Computed values

formula, space group, method, result
MnCr2F8, I-42m, r2SCAN+U, me* (∥ ab) 3.4 m_e; effective mass of electrons along the crystallographic c axis 3.9 m_e
O3-NaCrO2, -, r2SCAN+U, me* (∥ ab) 1.5 m_e; effective mass of electrons along the crystallographic c axis 3.4 m_e
Cs2Cu2CrS4, P42/mcm, r2SCAN, me* (∥ ab) 1.4 m_e; effective mass of electrons along the crystallographic c axis 0.50 m_e
LaGaSe2, Pm, r2SCAN+rVV10, electron effective mass at 3° from the a axis 0.36 m_e; electron effective mass along the b axis 0.49 m_e; electron effective mass me* at 3° from the (001) normal 1.4 m_e
Ba2Cu2Cd2S5, C2/m, r2SCAN, electron effective mass along the b axis 0.21 m_e; effective mass of electrons at an angle of 20° to the normal of the (100) plane 0.35 m_e; electron mass 20° off the c-axis 0.43 m_e
O-form P2O5, -, r2SCAN, electron effective mass along the b axis 0.46 m_e; electron effective mass along [100] 0.51 m_e; effective mass of electrons along the crystallographic c axis 0.73 m_e
G-Pr2Si2O7, -, r2SCAN, electron mass 17° off the c-axis 0.83 m_e; effective mass of electrons at an angle of 17° to the normal of the (100) plane 1.1 m_e; electron effective mass along the b axis 1.3 m_e
InOF-1 (C16H8In2O10), -, r2SCAN+rVV10, me* (∥ ab) 44 m_e; effective mass of electrons along the crystallographic c axis 18 m_e
Tl2CoCl2F2, C2/m, r2SCAN+U+rVV10, electron effective mass along the b axis 4.5 m_e; electron effective mass along [100] 40 m_e
Ag2Mo3O9(SeO3), P21/c, r2SCAN, effective mass of electrons along the crystallographic c axis 2.3 m_e; electron effective mass along the b axis 4.2 m_e
K3Bi2PuTe6, C2/m, r2SCAN+rVV10, electron effective mass along [100] 17 m_e; electron effective mass along the b axis 27 m_e
CaCuCo2F8, Cmmm, r2SCAN+U, electron effective mass along [100] 11 m_e
Na3PaGe2Se6, C2/m, r2SCAN+rVV10, electron effective mass at 9° from the a axis 45 m_e
NaSrInF6, P-31c, r2SCAN, me* (∥ ab) 0.62 m_e; effective mass of electrons along the crystallographic c axis 0.64 m_e
Li2MgW2O8, P-1, r2SCAN, conduction-band effective mass along the [01−1] axis 3.4 m_e; conduction-band effective mass at 7° from [1−1−1] 6.8 m_e; effective mass of electrons at an angle of 21° to the normal of the (100) plane 8.8 m_e
LiPuCl5, C2/c, r2SCAN+rVV10, conduction-band effective mass at 7° from [101] 12 m_e; conduction-band effective mass at 9° from [10−1] 42 m_e
CoCr2GeO6, R3, r2SCAN+U, me* (∥ ab) 1.9 m_e; effective mass of electrons along the crystallographic c axis 3.0 m_e
Cu2SnCl6, R-3, r2SCAN+rVV10, me* (∥ ab) 0.41 m_e; effective mass of electrons along the crystallographic c axis 0.97 m_e
Ba5Si2N6, P212121, r2SCAN, electron effective mass along [100] 0.95 m_e; effective mass of electrons along the crystallographic c axis 0.98 m_e; electron effective mass along the b axis 1.1 m_e
C14H16N2O3S, Pc, r2SCAN+rVV10, effective mass of electrons at an angle of 18° to the normal of the (100) plane 3.1 m_e; electron mass 18° off the c-axis 22 m_e; electron effective mass along the b axis 40 m_e
AgInP2O7, P21/c, r2SCAN, conduction-band effective mass at 10° from [10−1] 0.45 m_e; electron effective mass along the b axis 0.47 m_e; conduction-band effective mass at 6° from [101] 0.49 m_e
Sr3AcSb2N, Immm, r2SCAN+rVV10, electron effective mass along the b axis 0.11 m_e; electron effective mass along [100] 0.67 m_e; effective mass of electrons along the crystallographic c axis 0.69 m_e
BaCaFeN2, C2/m, r2SCAN, conduction-band effective mass at 5° from [10−1] 1.9 m_e; electron effective mass along the b axis 2.1 m_e; conduction-band effective mass at 24° from [101] 8.7 m_e
Na3Sb3O6(AsO4)2, P21/c, r2SCAN, electron effective mass along the b axis 0.35 m_e; electron mass 3° off the c-axis 0.36 m_e; effective mass of electrons at an angle of 3° to the normal of the (100) plane 0.37 m_e
CsGdSe2, R-3m, r2SCAN+rVV10, me* (∥ ab) 0.50 m_e; effective mass of electrons along the crystallographic c axis 0.63 m_e
C8H16Au2N8Ni, C2/m, r2SCAN+rVV10, electron mass 2° off the c-axis 0.18 m_e; electron effective mass along the b axis 1.9 m_e; effective mass of electrons at an angle of 2° to the normal of the (100) plane 3.0 m_e
Mg2Be3(PO4)3(OH)·6H2O, P63, r2SCAN, me* (∥ ab) 0.52 m_e; effective mass of electrons along the crystallographic c axis 0.51 m_e
CsLiLa2Se4, Cmcm, r2SCAN+rVV10, electron effective mass along [100] 0.39 m_e; electron effective mass along the b axis 0.91 m_e; effective mass of electrons along the crystallographic c axis 1.9 m_e
CaCu2GeSe4, I-42m, r2SCAN, me* (∥ ab) 0.23 m_e; effective mass of electrons along the crystallographic c axis 0.17 m_e
K3Pu2ZrTe6, C2/m, r2SCAN+rVV10, electron effective mass along the b axis 2.5 m_e; electron effective mass at 5° from the a axis 3.1 m_e; electron effective mass me* at 5° from the (001) normal 20 m_e
Ta3TeI4Cl3, P3m1, r2SCAN+rVV10, me* (∥ ab) 3.1 m_e; effective mass of electrons along the crystallographic c axis 1.2 m_e
Nd2NF3, C2/m, r2SCAN, electron effective mass along the b axis 1.9 m_e; electron mass 5° off the c-axis 2.1 m_e; effective mass of electrons at an angle of 5° to the normal of the (100) plane 4.2 m_e